First-principles data

[DFT-r2SCAN] NaYO2 [R-3m], temperature: 300: largest eigenvalue of κ_lat (r2SCAN, phonon BTE, T = 300 K) = 10.26 W/(m K), average LTC at 300 K excluding isotope scattering, from r2SCAN Boltzmann transport calculations = 8.28 W/(m K), Γ_4ph/Γ_total of heat-carrying phonons at 300 K (r2SCAN, BTE) = 11.8 %, cutoff MFP giving half of the total lattice thermal conductivity at 300 K by the BTE with the r2SCAN meta-GGA = 20.5 nm, lattice thermal conductivity along the a axis at 300 K from the Boltzmann transport equation with r2SCAN = 10.26 W/(m K), phonon thermal conductivity along b at 300 K from r²SCAN Boltzmann transport calculations = 10.26 W/(m K)
[DFT-r2SCAN] TlP [P2_12_12_1]: calculated density = 6.94 g cm⁻³, energy relative to competing phases = 79 meV atom⁻¹, cohesive energy per atom = 2.71 eV atom⁻¹
[r2SCAN with the coupling to phonons] LiMgTi2TaC2O3 [R3m]: Sommerfeld constant γ from r2SCAN = 4.69 mJ/(mol K²)
[DFT-r2SCAN] NaLa3In2Se8 [I-42d]: mean atomic volume = 29 A^3/atom
[DFT-r2SCAN] Pt4CuInBi3 [P-6m2]: magnetic moment per atom = 0.0 μB per atom
[GW (G0W0 from r2SCAN)] Si4BC4P [R3m]: theoretical energy gap = 1.9 eV
[r2SCAN+U] BaNi2F6 [P-31m] (remark: the magnetic order is undecided): maximum atomic magnetic moment μ_max = 1.75 μ_B, μ0M = 0.34 T, ferromagnetic stabilization energy relative to the lowest competing magnetic order = 0.0 meV per magnetic atom
[DFT-r2SCAN] Ca3Pd2O6 [C2/c]: ΔEf = -2.0 eV atom⁻¹
[r2SCAN+rVV10] Ga8Bi3Sb5 [Pm]: ΔEf = -0.1 eV atom⁻¹
[DFT-r2SCAN] Mg2ThS4 [Imma]: mean atomic volume = 24 A^3/atom
[r2SCAN+rVV10] PdBi3 [Im-3]: incompressibility = 69 GPa
[r2SCAN, without spin-orbit coupling, over all directions] Ba2PbTiO6 [Pmc2_1]: average electron effective mass = 0.53 m₀
[DFT-HSE06] Y5Bi2O6F9 [Aem2]: theoretical energy gap = 4.6 eV
[DFT-r2SCAN] orthorhombic AgInS2: shear elastic modulus = 15 GPa, elastic modulus = 41 GPa
[r2SCANh] LiNbMoO6 [Pbcn]: theoretical lowest direct bandgap = 4.05 eV, theoretical band gap with SOC = 3.95 eV, calculated density = 4.74 g cm⁻³, energy relative to competing phases = 10 meV atom⁻¹
[r2SCAN's bands fitted to HSE06's (with spin-orbit coupling)] RuP4 [P41212], temperature: 600, bands: hse06, carriers: holes, doping: 19: Eg used (HSE06+SOC) = 1.51 eV